Relaxed structures from a DFT study of interstitial H at the perfect screw dislocation in SiC (F-43m)

They can include metastable forms and reference structures, such as a clean host or a free molecule. Learned potentials proposed many of the starting structures, and made any amorphous part.

The defect in the dipole's cell (C288HSi288, charge +1), relaxed in r2SCAN:
577
Lattice="16.3671 -15.1168 1.5399 15.8743 15.1168 -1.5401 0 0 12.3218" pbc="T T T"
Si 23.152 7.872 -0.747
C 10.638 7.193 -0.576
C 21.358 7.277 -0.589
Si 10.641 5.307 -0.52
Si 12.42 7.832 -0.469
Si 19.551 10.427 -0.462
C 14.234 4.707 -0.378
C 19.578 4.761 -0.428
Si 16.006 5.359 -0.372
C 15.999 7.244 -0.409
Si 17.776 7.894 -0.438
C 12.417 9.719 -0.446
C 17.77 9.781 -0.4
Si 14.192 10.367 -0.372
Si 14.26 2.821 -0.265
C 14.173 12.253 -0.267
C 17.824 2.224 -0.224
Si 15.937 12.91 -0.231
Si 17.859 0.338 -0.026
Si 31.336 0.306 0.005
C 15.878 14.796 -0.04
C 10.925 -0.394 0.053
Si 4.425 0.368 0.066
Si 23.042 0.452 0.168
C 19.764 -2.815 0.322
Si 10.878 -2.282 0.299
C 4.374 2.248 0.297
Si 27.695 2.791 0.327
Si 21.533 -2.166 0.383
C 25.916 2.13 0.432
C 9.129 -2.992 0.524
Si 6.147 2.866 0.504
Si 9.095 -4.819 0.601
C 6.142 4.753 0.584
C 23.401 -5.347 0.67
Si 24.063 5.352 0.697
C 24.065 7.235 0.739
C 7.284 -5.363 0.84
Si 7.937 5.336 0.817
C 7.942 7.225 0.771
Si 25.194 -4.761 0.915
C 22.256 4.796 0.931
Si 9.74 7.817 0.927
C 25.184 -2.863 0.997
Si 22.253 2.945 1.025
Si 20.46 7.914 0.989
C 20.459 9.801 1.034
Si 5.424 -2.136 1.142
C 8.273 -0.463 1.122
C 9.805 2.142 1.077
C 11.551 4.682 1.066
Si 13.329 5.326 1.134
Si 18.678 5.39 1.118
C 13.321 7.213 1.091
C 18.677 7.274 1.087
Si 15.098 7.862 1.129
Si 11.524 10.334 1.085
C 3.652 -2.799 1.197
Si 26.967 -2.262 1.21
C 20.494 2.252 1.236
Si 11.575 2.794 1.18
C 16.906 4.738 1.18
C 15.091 9.747 1.161
Si 16.866 10.399 1.165
C 15.164 2.193 1.315
Si 16.924 2.852 1.293
C 16.84 12.284 1.275
C 26.907 -0.379 1.484
Si 1.753 0.339 1.542
Si 9.949 0.265 1.465
Si 15.223 0.308 1.523
Si 28.684 0.278 1.549
Si 20.472 0.36 1.489
C 13.475 -0.352 1.565
C 5.321 -0.257 1.574
C 18.744 -0.294 1.561
C 15.408 -12.924 1.743
Si 17.176 -12.268 1.768
C 17.08 -2.835 1.776
Si 13.518 -2.238 1.753
Si 18.843 -2.181 1.796
C 28.611 2.163 1.808
Si 3.476 2.874 1.839
C 17.154 -10.381 1.877
Si 13.578 -9.792 1.915
Si 18.93 -9.736 1.941
Si 15.346 -7.259 1.92
C 15.335 -5.372 1.885
Si 17.109 -4.724 1.886
C 11.756 -2.89 1.855
C 11.795 -10.438 1.981
C 13.567 -7.906 1.955
C 18.925 -7.847 1.969
C 20.705 -5.318 2.02
Si 11.765 -4.773 1.959
Si 8.182 -2.25 2.01
Si 9.985 -7.285 2.121
Si 20.708 -7.211 2.066
C 9.986 -5.408 2.122
Si 22.497 -4.699 2.147
C 22.504 -2.785 2.055
Si 7 0.443 2.106
C 7.054 2.307 2.097
Si 24.987 2.826 2.11
C 24.982 4.708 2.165
Si 23.155 7.886 2.333
Si 6.377 -4.693 2.444
C 8.858 4.694 2.43
C 26.113 -5.425 2.463
C 6.387 -2.794 2.538
Si 23.086 0.49 2.544
C 23.177 2.356 2.538
Si 8.859 2.802 2.496
Si 21.354 5.413 2.509
C 10.641 7.193 2.51
C 21.36 7.288 2.496
Si 24.309 -2.265 2.561
Si 10.646 5.308 2.562
Si 12.422 7.83 2.614
Si 17.774 7.893 2.643
C 12.419 9.715 2.638
Si 19.548 10.423 2.619
C 27.887 -2.898 2.728
C 14.229 4.703 2.702
C 19.579 4.769 2.652
Si 16.003 5.357 2.709
C 15.997 7.243 2.671
C 17.768 9.778 2.68
Si 14.194 10.365 2.71
Si 2.731 -2.175 2.802
Si 29.651 -2.24 2.834
C 12.48 2.16 2.786
Si 14.251 2.816 2.816
Si 19.586 2.89 2.764
C 14.176 12.252 2.817
C 17.829 2.229 2.856
Si 15.94 12.911 2.853
C 29.615 -0.353 3.03
C 2.634 -0.292 3.049
C 15.885 14.797 3.047
C 10.733 -0.376 3.138
C 16.13 -0.321 3.096
C 21.427 -0.248 3.076
Si 12.534 0.279 3.052
Si 17.87 0.344 3.062
Si 26.095 0.272 3.121
Si 31.362 0.307 3.076
Si 4.369 0.359 3.137
C 18.076 -12.892 3.286
Si 14.51 -12.299 3.319
C 14.421 -2.865 3.31
Si 16.182 -2.208 3.282
C 14.48 -10.411 3.43
Si 16.257 -9.762 3.427
Si 14.439 -4.751 3.418
C 19.77 -2.799 3.399
Si 10.835 -2.252 3.379
C 24.41 -0.459 3.434
C 4.373 2.249 3.377
Si 27.713 2.8 3.411
C 19.828 -10.359 3.488
C 16.246 -7.874 3.461
Si 12.672 -7.283 3.513
Si 18.025 -7.229 3.492
C 12.667 -5.399 3.485
C 18.016 -5.338 3.452
Si 19.795 -4.696 3.515
Si 21.541 -2.143 3.459
C 25.938 2.149 3.515
Si 10.9 -9.8 3.567
Si 21.607 -9.73 3.629
C 10.891 -7.922 3.616
C 21.607 -7.847 3.638
C 9.047 -2.82 3.601
Si 6.137 2.921 3.594
C 23.406 -5.364 3.746
Si 9.066 -4.741 3.679
C 6.138 4.781 3.671
Si 23.4 -7.253 3.796
Si 24.059 5.356 3.774
C 24.063 7.237 3.817
C 7.28 -5.343 3.922
Si 7.941 5.34 3.898
C 7.944 7.227 3.853
Si 25.222 -4.831 3.975
C 25.257 -2.997 4.038
C 22.256 4.787 4.019
Si 9.741 7.815 4.018
Si 22.255 2.925 4.083
Si 20.455 7.913 4.072
C 20.452 9.795 4.118
Si 5.425 -2.157 4.221
C 9.786 2.116 4.18
C 11.545 4.673 4.151
Si 13.326 5.322 4.217
Si 18.675 5.391 4.198
C 13.32 7.21 4.174
C 18.674 7.273 4.168
Si 15.098 7.86 4.211
C 15.091 9.747 4.244
Si 11.525 10.328 4.172
Si 16.867 10.4 4.247
C 3.65 -2.808 4.277
Si 27.012 -2.289 4.277
C 20.494 2.272 4.314
Si 11.564 2.78 4.27
C 16.904 4.739 4.26
C 15.162 2.194 4.392
Si 16.921 2.854 4.37
C 16.843 12.286 4.358
C 27.057 -0.396 4.53
Si 20.522 0.401 4.544
C 13.473 -0.354 4.613
C 5.261 -0.291 4.631
C 18.789 -0.285 4.649
Si 1.761 0.339 4.634
Si 15.219 0.307 4.585
Si 28.758 0.275 4.618
Si 6.981 0.417 4.622
Si 9.902 0.24 4.724
C 15.416 -12.923 4.822
Si 17.182 -12.268 4.848
Si 13.515 -2.239 4.821
C 11.752 -2.895 4.913
C 17.09 -2.829 4.86
Si 18.857 -2.176 4.879
C 28.627 2.16 4.886
Si 3.477 2.874 4.923
C 17.156 -10.381 4.957
Si 13.583 -9.787 4.997
Si 18.931 -9.737 5.021
C 13.57 -7.901 5.038
C 18.924 -7.85 5.048
Si 15.349 -7.255 5.002
C 15.339 -5.368 4.968
Si 11.763 -4.776 5.028
Si 17.113 -4.719 4.968
C 11.803 -10.431 5.064
Si 20.706 -7.22 5.144
C 20.7 -5.33 5.096
C 22.49 -2.824 5.113
C 24.409 -0.489 5.108
Si 9.985 -7.284 5.183
C 9.983 -5.407 5.171
Si 22.488 -4.722 5.217
C 7.043 2.239 5.156
Si 24.988 2.809 5.159
C 24.97 4.694 5.24
Si 8.175 -2.3 5.268
Si 23.151 7.876 5.415
Si 6.367 -4.706 5.533
Si 24.307 -2.331 5.453
C 8.849 4.689 5.51
C 26.113 -5.429 5.558
C 6.368 -2.82 5.641
C 8.265 -0.471 5.609
C 23.168 2.258 5.58
Si 8.839 2.796 5.575
Si 10.641 5.304 5.646
Si 21.349 5.411 5.583
C 10.639 7.19 5.595
C 21.356 7.283 5.577
C 19.574 4.769 5.733
Si 12.421 7.829 5.698
Si 17.776 7.895 5.725
C 12.418 9.714 5.723
Si 19.55 10.428 5.702
C 27.89 -2.906 5.818
Si 19.576 2.891 5.842
C 14.234 4.708 5.784
Si 16.005 5.36 5.79
C 15.999 7.245 5.753
C 17.77 9.781 5.763
Si 14.193 10.364 5.793
Si 2.736 -2.169 5.885
Si 29.653 -2.244 5.92
Si 23.07 0.459 5.853
C 12.499 2.163 5.868
C 17.822 2.228 5.933
Si 14.259 2.823 5.896
C 14.175 12.249 5.902
Si 15.938 12.909 5.935
Si 26.059 0.238 6.022
C 29.627 -0.357 6.122
C 2.665 -0.286 6.139
Si 12.617 0.279 6.13
Si 17.863 0.344 6.136
C 15.884 14.795 6.13
C 10.924 -0.393 6.214
C 16.115 -0.32 6.169
C 21.442 -0.28 6.204
Si 31.365 0.306 6.165
Si 4.426 0.369 6.228
C 18.078 -12.891 6.369
Si 14.518 -12.296 6.4
C 14.412 -2.861 6.389
Si 16.177 -2.207 6.36
C 14.484 -10.41 6.511
Si 16.259 -9.761 6.507
C 16.247 -7.874 6.542
C 18.017 -5.34 6.533
Si 14.435 -4.749 6.498
C 19.779 -2.805 6.48
Si 10.877 -2.281 6.46
C 4.375 2.249 6.459
Si 27.697 2.779 6.48
C 19.828 -10.357 6.57
Si 10.893 -9.801 6.646
Si 12.667 -7.281 6.594
Si 18.025 -7.23 6.572
C 12.658 -5.395 6.566
Si 19.796 -4.703 6.594
Si 21.561 -2.188 6.553
C 25.905 2.111 6.567
Si 21.607 -9.723 6.719
C 10.881 -7.913 6.696
C 21.607 -7.841 6.723
C 9.129 -2.991 6.686
Si 6.148 2.868 6.666
C 6.143 4.755 6.745
C 23.401 -5.356 6.824
Si 9.095 -4.817 6.763
Si 23.401 -7.248 6.877
Si 24.06 5.347 6.853
C 7.941 7.229 6.933
C 24.062 7.229 6.898
C 7.284 -5.361 7.003
Si 25.199 -4.777 7.041
Si 7.937 5.339 6.978
C 25.197 -2.887 7.074
C 22.256 4.775 7.082
Si 9.734 7.832 7.091
C 9.805 2.144 7.239
Si 22.228 2.922 7.162
C 11.551 4.684 7.231
C 18.677 7.274 7.25
Si 20.459 7.912 7.153
C 20.459 9.8 7.197
Si 11.515 10.343 7.247
Si 26.98 -2.268 7.341
Si 5.423 -2.136 7.305
C 8.272 -0.462 7.284
Si 11.574 2.795 7.344
C 16.906 4.738 7.342
Si 13.329 5.327 7.298
Si 18.677 5.39 7.281
C 13.321 7.213 7.256
Si 15.098 7.861 7.293
C 15.089 9.747 7.326
Si 16.864 10.398 7.329
C 3.651 -2.798 7.361
C 20.477 2.255 7.387
C 16.838 12.283 7.441
C 15.162 2.193 7.475
Si 16.922 2.853 7.454
C 26.948 -0.387 7.555
Si 9.948 0.266 7.627
Si 20.476 0.381 7.648
C 13.473 -0.352 7.725
C 5.32 -0.256 7.737
C 18.76 -0.294 7.716
Si 1.756 0.339 7.708
Si 15.222 0.307 7.683
Si 28.704 0.273 7.673
C 15.417 -12.924 7.905
Si 17.182 -12.267 7.93
C 17.088 -2.834 7.937
Si 13.518 -2.238 7.914
C 17.156 -10.38 8.039
C 15.336 -5.372 8.046
Si 17.111 -4.723 8.047
C 11.755 -2.89 8.016
Si 18.853 -2.183 7.958
C 28.608 2.155 7.962
Si 3.477 2.874 8.002
C 11.791 -10.445 8.139
Si 13.577 -9.795 8.075
Si 18.931 -9.736 8.102
C 13.566 -7.908 8.115
C 18.924 -7.849 8.129
Si 15.346 -7.259 8.081
Si 11.764 -4.774 8.12
Si 20.705 -7.216 8.226
C 20.7 -5.326 8.179
C 22.489 -2.816 8.2
Si 8.182 -2.249 8.172
Si 24.979 2.797 8.243
Si 9.984 -7.287 8.281
C 9.985 -5.41 8.283
Si 22.49 -4.717 8.303
Si 7 0.445 8.268
C 7.054 2.309 8.259
C 24.969 4.685 8.319
Si 23.155 7.878 8.494
C 26.099 -5.399 8.624
Si 6.377 -4.694 8.606
Si 24.291 -2.281 8.57
C 8.858 4.698 8.592
C 6.387 -2.794 8.7
C 24.417 -0.459 8.716
C 23.147 2.299 8.652
Si 8.859 2.805 8.658
Si 10.643 5.317 8.725
Si 21.357 5.394 8.67
C 10.635 7.208 8.673
C 21.362 7.273 8.656
Si 22.999 0.498 8.817
C 19.578 4.762 8.814
C 15.998 7.242 8.833
Si 12.419 7.838 8.776
Si 17.775 7.892 8.806
C 12.41 9.725 8.801
C 17.769 9.777 8.842
Si 19.548 10.422 8.781
C 27.868 -2.889 8.888
C 12.481 2.159 8.948
Si 19.581 2.884 8.932
C 14.23 4.702 8.864
Si 16.004 5.356 8.871
Si 14.188 10.369 8.873
Si 2.73 -2.175 8.966
Si 29.637 -2.239 8.996
C 17.826 2.225 9.015
Si 14.252 2.815 8.978
C 14.163 12.255 8.981
Si 15.931 12.911 9.016
Si 26.066 0.268 9.145
C 29.591 -0.354 9.189
C 2.632 -0.293 9.216
C 16.128 -0.323 9.25
C 21.408 -0.269 9.241
Si 12.533 0.278 9.213
Si 17.869 0.339 9.223
Si 31.347 0.305 9.24
C 15.868 14.796 9.213
C 10.732 -0.377 9.299
Si 4.368 0.359 9.301
C 18.078 -12.892 9.45
Si 16.181 -2.21 9.441
Si 14.507 -12.301 9.479
C 14.42 -2.868 9.469
Si 10.834 -2.253 9.54
C 4.373 2.25 9.54
C 14.477 -10.414 9.591
C 19.828 -10.358 9.65
Si 16.255 -9.763 9.588
C 16.244 -7.876 9.622
C 12.665 -5.404 9.646
C 18.015 -5.34 9.614
Si 14.438 -4.754 9.578
C 19.776 -2.804 9.563
Si 21.554 -2.168 9.63
Si 27.69 2.787 9.567
Si 10.891 -9.813 9.726
Si 12.668 -7.288 9.673
Si 18.024 -7.231 9.653
Si 19.795 -4.701 9.677
C 25.906 2.126 9.658
Si 21.608 -9.727 9.79
C 10.886 -7.931 9.775
C 21.607 -7.844 9.8
Si 9.065 -4.745 9.84
C 9.046 -2.822 9.762
Si 6.137 2.923 9.756
C 6.139 4.784 9.833
C 23.399 -5.355 9.907
Si 24.058 5.337 9.937
Si 23.399 -7.245 9.958
C 7.942 7.236 10.015
C 24.061 7.223 9.976
C 7.279 -5.348 10.083
Si 25.199 -4.774 10.129
Si 7.941 5.347 10.06
C 25.2 -2.905 10.178
C 22.26 4.753 10.177
Si 9.732 7.84 10.177
Si 20.456 7.907 10.231
C 9.786 2.116 10.341
Si 22.241 2.88 10.29
C 11.545 4.674 10.309
C 13.319 7.211 10.332
C 18.675 7.269 10.329
C 20.453 9.79 10.277
Si 11.512 10.349 10.332
C 3.651 -2.809 10.439
Si 26.971 -2.261 10.43
Si 5.425 -2.158 10.382
Si 11.565 2.78 10.43
C 16.906 4.736 10.421
Si 13.326 5.323 10.377
Si 18.677 5.386 10.361
Si 15.098 7.861 10.371
C 15.09 9.748 10.402
Si 16.866 10.4 10.406
C 20.481 2.245 10.477
Si 16.924 2.851 10.534
C 16.841 12.286 10.516
C 15.163 2.192 10.553
C 26.956 -0.376 10.667
H 24.359 -0.21 10.746
Si 15.219 0.304 10.744
Si 20.513 0.366 10.745
C 13.472 -0.356 10.772
C 5.262 -0.292 10.793
C 18.769 -0.291 10.797
Si 1.751 0.339 10.798
Si 28.697 0.276 10.766
Si 6.982 0.417 10.784
Si 9.902 0.24 10.885
C 15.409 -12.925 10.984
Si 17.177 -12.269 11.009
C 17.085 -2.834 11.019
Si 13.514 -2.242 10.981
Si 18.85 -2.179 11.04
C 28.608 2.16 11.045
C 17.154 -10.383 11.118
C 15.335 -5.372 11.129
Si 17.11 -4.723 11.129
C 11.751 -2.897 11.073
Si 3.475 2.874 11.084
C 11.792 -10.441 11.223
Si 13.575 -9.794 11.157
Si 18.93 -9.738 11.182
C 13.565 -7.907 11.198
C 18.923 -7.851 11.21
Si 15.345 -7.259 11.163
Si 11.761 -4.78 11.188
Si 9.982 -7.292 11.344
Si 20.706 -7.218 11.306
C 9.981 -5.413 11.331
C 20.7 -5.328 11.26
C 22.489 -2.814 11.286
C 7.043 2.239 11.317
Si 22.487 -4.712 11.384
Si 8.176 -2.302 11.429
Si 24.96 2.787 11.352
C 24.968 4.683 11.406
C 26.094 -5.386 11.72
Si 6.367 -4.709 11.693
Si 24.298 -2.301 11.687
Si 8.839 2.796 11.735
C 8.849 4.69 11.669
Si 21.353 5.403 11.745
C 6.369 -2.823 11.801
C 8.266 -0.472 11.77
C 24.426 -0.472 11.808
C 23.155 2.231 11.786
C 27.86 -2.882 11.98
Si 2.735 -2.17 12.044
C 12.5 2.162 12.028
Si 19.584 2.88 12.012
Si 29.63 -2.237 12.082
C 29.574 -0.352 12.285
C 2.662 -0.286 12.298
C 16.109 -0.322 12.329
C 21.36 -0.301 12.322
Si 12.618 0.278 12.29
Si 26.062 0.258 12.284
C 18.074 -12.892 12.53
C 14.409 -2.863 12.549
Si 16.173 -2.209 12.52
Si 14.505 -12.3 12.559
C 14.478 -10.413 12.671
C 19.828 -10.357 12.731
Si 16.255 -9.764 12.667
C 16.245 -7.877 12.702
Si 18.023 -7.232 12.733
C 12.656 -5.397 12.727
C 18.013 -5.344 12.694
Si 14.433 -4.751 12.659
Si 10.887 -9.807 12.808
Si 12.665 -7.283 12.755
Si 19.791 -4.704 12.758
Si 21.606 -9.722 12.881
C 10.879 -7.917 12.857
C 21.607 -7.839 12.885
Si 23.4 -7.241 13.041
